Simulation summary

C substituting for Si near the interface of nitrided SiO2 with 4H-SiC(11-20) (d = 2.3 Å into 4H-SiC (interface 1), bonds to 3 C + 1 N) was studied in HSE06 (remark: one site in one model; one charge is only metastable; this method missed its lab check; includes rebonding), where its fixed-geometry +1 → 0 level above the valence-band edge of 4H-SiC equals 1.59 eV, its Franck-Condon relaxation energy in charge state 0 after the vertical transition from +1 equals 1.88 eV and its ΔQ = (Σ m_i ΔR_i²)^½ between charge states +1 and 0 equals 3.3 amu^½ Å.